First-principles data

Crystal  System  Method  Remark  Result
Si diffusion in bulk bcc Mo  -  DFT (r2SCAN)  this method missed its lab check  Q_d, including any defect formation 4.24 eV
Al self-diffusion along the Σ11 (113)[1-10] symmetric tilt grain boundary in fcc Al  -  RPBE  the same calculation in r2SCAN missed its lab check  total activation energy for diffusion along [1-10] 0.77 eV; total activation energy for diffusion along [33-2] 1.12 eV
Au diffusion in bulk fcc Cu  -  RPBE  the same calculation in r2SCAN missed its lab check  Q_d, including any defect formation 1.57 eV
grain boundary diffusion of Ni along the Σ5 (310)[001] symmetric tilt grain boundary in fcc Ag  -  DFT-PBEsol  the same calculation in r2SCAN missed its lab check  total activation energy for diffusion along [001] 0.72 eV; total activation energy for diffusion along [1-30] 1.10 eV; minimum activation energy over directions, referenced to bulk diffusion -1.28 eV; segregation-corrected activation energy difference, Q_gb + E_seg − Q_bulk (easiest direction) -1.55 eV
self-diffusion along the Σ9 (114)[1-10] symmetric tilt GB in fcc Rh  -  DFT-PBEsol  the same calculation in r2SCAN missed its lab check  total activation energy for diffusion along [1-10] 2.48 eV; total activation energy for diffusion along [22-1] 2.93 eV; minimum activation energy over directions, referenced to bulk diffusion -1.59 eV
boron diffusing along a symmetric Σ3 (111)[1-10] tilt grain boundary in BCC tungsten  -  DFT-PBEsol  the same calculation in r2SCAN missed its lab check  total activation energy for diffusion along [1-10] 2.57 eV; total activation energy for diffusion along [11-2] 2.57 eV; minimum activation energy over directions, referenced to bulk diffusion 0.96 eV; segregation-corrected activation energy difference, Q_gb + E_seg − Q_bulk (easiest direction) -2.54 eV
Cu diffusion in bulk hcp Ru  -  DFT (r2SCAN)  this method missed its lab check  Q_d, including any defect formation 4.74 eV
O atom migration along the coincidence-matched Rh(111)/TiN(111) heterointerface with Ti-terminated TiN  lattices matched 16:13 by surface cells, in-plane rotation 13.9°, TiN lattice strained to fit by -0.4% and -0.4%  DFT (r2SCAN)  this method missed its lab check; an idealized interface  total activation energy for diffusion along [-101] 1.40 eV; total activation energy for diffusion along [1-21] 1.40 eV; minimum activation energy over directions, referenced to bulk diffusion -0.13 eV; segregation-corrected activation energy difference, Q_gb + E_seg − Q_bulk (easiest direction) -2.91 eV
Al self-diffusion along the coherent interface of Al(111) with Ti-terminated TiN(111)  lattices matched 1:1 by surface cells, in-plane rotation 0°, TiN lattice strained to fit by -5.6% and -5.6%  DFT (r2SCAN)  this method missed its lab check; an idealized interface  total activation energy for diffusion along [-101] 1.52 eV; total activation energy for diffusion along [1-21] 1.52 eV
Co lattice diffusion in bcc Nb  -  DFT-PBEsol  the same calculation in r2SCAN missed its lab check  Q_d, including any defect formation 2.26 eV
Au self-diffusion along the Σ5 (310)[001] symmetric tilt grain boundary in fcc Au  -  DFT (r2SCAN)  this method missed its lab check; may depend on the cell's width  total activation energy for diffusion along [1-30] 0.52 eV; minimum activation energy over directions, referenced to bulk diffusion -0.51 eV